Compound; Symmetry; Theory; Conduction-band effective mass [mₑ]
GeSSe; I212121; mTASK; 0.89
MgSnZn2O4; Pmm2, orthorhombic; rVV10; 0.60